Simulation summary

β-Ga2O3 (space group C2/m), Mg on Ga's site next to N on O's site, charge +3, spin 1/2, on the O site with 3 Ga at a mean 1.91 Å and the Ga site with 6 O at a mean 2.00 Å, about C1 symmetry, nucleus: Mg with 5 O at 1.93 to 2.17 Å, part of the defect, 2.62 Å from the atom with the most spin by PBEsol on HSE06 geometries (remark: the sign means little, as η is near 1) -> ²⁵Mg quadrupolar coupling constant CQ -11.6 MHz
monoclinic ZrO2 (space group P21/c), C on O's site next to Si on Zr's site, charge +3, spin 1/2, on the O site with 3 Zr at a mean 2.09 Å, about C1 symmetry, nucleus: Zr with 7 O at 2.05 to 2.46 Å, 3.21 Å from the atom with the most spin by DD-PBE0 on HSE06 geometries (remark: the isotropic part is numerically unsure by about 3 MHz; the isotropic part lacks core polarization) -> ⁹¹Zr Fermi contact term A_iso -26.2 MHz
Ir (space group Fm-3m), cleavage through a sheet of Ge on Ir sites in the (111) plane, 3.91 Ge per nm² or 1 per 4 primitive cells of the plane, neutral cell, cut between atomic planes 2.22 Å apart by RPBE on rescaled r²SCAN geometries (remark: the same calculation in r2SCAN missed its lab check) -> change in relaxed work of separation per Ge atom (bulk-to-surface segregation energy, negative if embrittling) -1.05 eV, relaxed (W_sep − W_sep,pure)/W_sep,pure -15.5 %
Si on the Hf sublattice paired with a missing O atom at the 180° ferroelectric domain wall on (100) in polar orthorhombic (Pca2₁) Hf0.5Zr0.5O2, tetragonal pattern inverted, polar layers aligned, layer-by-layer cation ordering along c, defect charge q = 0, located at (0, 0, 0) and (0.25, -0.25, 0.25) of the non-polar parent cell, 3-coordinate O site, one defect per 51 Å² of wall, oxygen crossing the cation plane as the wall moves by PBEsol on r²SCAN+rVV10 geometries (remark: not checked against measurements) -> DW migration barrier, defect-free, same wall area 0.116 eV
cubic gallium monoarsenide, defect pair of a Mg atom occupying a Ga lattice site and an O atom occupying an As lattice site (Mg_Ga–O_As), charge -2, Cs symmetry, local vibrational mode: the 3rd highest of 3 by r²SCAN -> harmonic vibrational frequency 315 cm^-1, ω_harm (64-site cell, 1 k-point) 314 cm^-1, harmonic vibrational frequency with ¹⁸O substituted for ¹⁶O at the defect O atom 314 cm^-1, vibrational frequency in the harmonic approximation with magnesium-26 rather than magnesium-24 in the defect center 310 cm^-1
amorphous HfO2 bearing 6.7 fluorine atoms per square nanometer, F atom (bonded to 2 Hf of the surface) of reacted ClF3 (split into ClF2 (on Hf) and F (on Hf)), adsorbed at a surface density of 0.84 × 10¹⁴ per cm² by PBEsol ΔSCF on r²SCAN+rVV10 geometries (remark: its lab check passed, but had no case like this; one small patch, and a learned potential made the glass; the surface is metastable, as it has a lower form; other products may be lower) -> F 1s core ionization energy (relative to the vacuum level of the surface with no adsorbate, calibrated using one experimental peak) 689.97 eV
Si(100)-(2×1), with one Br on each dimer atom, one impact of a neutral 25 eV Kr atom, incident along the normal, aimed at a point 0.1 Å from the highest Si atom, on a line that passes 0.77 Å from Br 2.1 Å above the top and 0.10 Å from Si at the top, slab at 0 K, depths below the host's highest atom, negative above it by r²SCAN molecular dynamics (remark: one trajectory, not a mean) -> projectile KE after 1.3 fs 25.02 eV, projectile KE after 9.8 fs 24.97 eV, projectile KE after 18.4 fs 24.31 eV, projectile KE after 27.3 fs 20.18 eV, projectile KE after 38.4 fs 7.88 eV, projectile KE after 41.3 fs 5.98 eV
one Cd atom on a free-standing octahedral (1T) SnS2 monolayer missing one S atom from its upper face by r²SCAN+rVV10 (remark: not checked against measurements; may not be converged; a trap on the path costs more to leave; from below, a trap on the path costs more to leave) -> ΔE‡ for downward passage through the sheet, relative to the landing site on the upper face 1.08 eV, activation energy for passing through the sheet from below, starting from the landing site 0.79 eV